orthorhombic Cu$_{2}$CdSiTe$_{2}$Se$_{2}$ (111) surface (Fmm2) by r²SCAN+rVV10 -> surface energy 0.52 J/m²
tetragonal Na$_{2}$ZnSiS$_{4}$ (101) surface (I$\bar{4}$) by r²SCAN -> surface energy 0.43 J/m²
WRh (Pmma), (100) surface by r²SCAN -> surface energy 2.64 J/m²
stannite Cu2ZnGeSe4 (I-42m), (001) surface by r²SCAN -> surface energy 0.38 J/m²
monoclinic ZnMnSi$_{2}$O$_{6}$ (110) surface (P2$_{1}$/c) by r²SCAN+U -> surface energy 0.91 J/m²
tetragonal La$_{2}$Cu$_{2}$In (110) surface (P4/mbm) by r²SCAN -> surface energy 1.05 J/m²
NiO6TeTi (110) (P42nm) by r²SCAN+U -> surface energy 1.09 J/m²
K4TeO5 (P42/mnm), (100) surface by r²SCAN -> surface energy 0.39 J/m²
CaRh3B2 (P6/mmm), (11-21) surface by r²SCAN -> surface energy 1.89 J/m²
monoclinic Ca$_{5}$Ge$_{2}$N$_{6}$ (11$\bar{2}$) surface (C2/c) by r²SCAN -> surface energy 1.00 J/m²
lanthanum borogermanate stillwellite (10$\bar{1}$0) surface (P3$_{1}$) by r²SCAN -> surface energy 0.99 J/m²
tetragonal CuZnAuSnSe$_{4}$ (101) surface (I$\bar{4}$) by r²SCAN+rVV10 -> surface energy 0.40 J/m²